Simulation summary

K2YPuS4 (P2/m)
functional: r2SCAN+rVV10
μ_0M_s: 0.28 T

tetragonal AlAg2Ca3 (P4/mmm, tetragonal)
functional: r2SCAN
CIELAB lightness L*: 79
CIELAB a*: 1
b* value: 8
C* (CIELAB color): 8

Ba2MnSi2O7 (P-421m)
functional: r2SCAN+U
occupation n_2p per O atom: 5.3
mean energy of the filled oxygen 2p states measured from the valence band edge: -3.34 eV

cubic MoKCs2F6 (Fm-3m, cubic)
functional: r2SCAN+U
CBM effective mass: 0.47 m0

trigonal CdNa2Se2 (P3m1, trigonal)
functional: r2SCAN+rVV10
conduction-band effective mass parallel to the ab plane: 0.14 m0
electron mass parallel to the c-axis: 0.17 m0

monoclinic Ga3Ca2Ge (Cm, monoclinic)
functional: r2SCAN
atomic volume: 21.2 Å3/atom

rhombohedral Sb4Te2S (R-3m, rhombohedral)
functional: r2SCAN+rVV10
remark: metallic, and in good metals electrons carry most of the heat
B/G: 1.57
longitudinal acoustic velocity: 3.10 km s⁻¹
transverse sound velocity: 1.82 km s⁻¹
Debye-averaged speed of sound: 2.02 km s⁻¹
Debye temperature: 192 K
minimal lattice thermal conductivity (k_min): 0.38 W/mK

Mo3P (I-42m)
functional: r2SCAN
Im ε_inter at ħω = 3 eV: 23
Im ε_inter at ħω = 5 eV: 12